{"formula": "AlIn2O6Sc", "sg": "R3", "case": "Zn_Al defect, substitution level 1/4", "xc": "PBE", "remark": "doubtful: a missing or small moment may come from starting with too little spin, or none", "total spin magnetic moment of the cell [μ_B]": 0.000, "highest spin moment of any atom [μ_B]": 0.000}
{"formula": "AgAuO8Re2", "sg": "I-4", "xc": "LAK", "remark": "doubtful: it includes the strain energy of another functional's geometry", "formation energy per atom [eV atom⁻¹]": -1.4}
{"formula": "ordered CuGa0.5Al0.5O2", "sg": "C2/m", "xc": "PBE", "unit-cell parameter a [angstrom]": 11.61, "b lattice parameter [angstrom]": 2.948, "unit-cell parameter c [angstrom]": 5.126, "mass density [g/cm³]": 5.505, "mean NN distance [angstrom]": 1.900, "conventional unit-cell parameter β [°]": 98.44}
{"formula": "GeSn2Te6", "case": "nanosheet", "xc": "PBE", "density of states N(E) averaged over approximately E_F ± 0.4 eV [states/eV per atom]": 0.587}
{"formula": "FeNiPt2(110) slab", "sg": "Pmmm", "case": "film thickness 4.3 Å", "xc": "optB88-vdW", "theoretical band-gap energy [eV]": 0.0}
{"formula": "BaH6Pb(11-20) slab", "sg": "R-3m", "case": "film thickness 10.9 Å", "xc": "PBE+D3(BJ)", "ionisation energy [eV]": 4.7}
{"formula": "ordered Na0.75Li0.25S(11-20) slab", "sg": "P-6m2", "case": "film thickness 6.5 Å", "xc": "PBE+D3(BJ)", "conduction band minimum below the vacuum level [eV]": 2.9}
{"formula": "GeO4Ti(010) slab", "sg": "Cmmm", "case": "film thickness 16.3 Å", "xc": "rigid-ion Morse (force field)", "surface formation energy [J m⁻²]": 1.7}
{"formula": "MgCdZn2O4", "sg": "Amm2", "xc": "PBE+D3(BJ)", "cell volume per atom [Å³ per atom]": 14}
{"formula": "MoNbReS6", "sg": "Cm", "case": "nanosheet, 3 monolayers", "xc": "LDA", "remark": "doubtful", "ionisation energy [eV]": 5.4}
{"formula": "InAlN2", "sg": "R3m", "case": "(11-20) surface, 5.0 Å film", "xc": "HSE06@PBE", "ionisation energy [eV]": 5.8}
{"formula": "3C-CSi", "sg": "F-43m", "experiment": "formation enthalpy -65.3 kJ/mol (β, cubic, 298 K)", "xc": "PBE", "formation energy per atom [eV atom⁻¹]": -0.3}
{"formula": "CoAuPb4", "sg": "I422", "case": "(100) surface, 13.8 Å film", "xc": "PBEsol", "remark": "doubtful: it includes the strain energy of another functional's geometry", "surface formation energy [J m⁻²]": 0.5}
{"formula": "MnP-type PtSi(001) slab", "case": "film thickness 8.9 Å", "xc": "PBE", "remark": "doubtful: it includes the strain energy of another functional's geometry", "surface formation energy [J m⁻²]": 1.4}
{"formula": "CoFe2(100) slab", "sg": "Fmmm", "case": "film thickness 5.6 Å", "xc": "SevenNet-0 (machine-learned potential)", "surface formation energy [J m⁻²]": 2.1}
{"formula": "α-ClCs(110) slab", "case": "film thickness 5.8 Å", "xc": "LDA", "remark": "doubtful: it includes the strain energy of another functional's geometry", "surface formation energy [J m⁻²]": 0.3}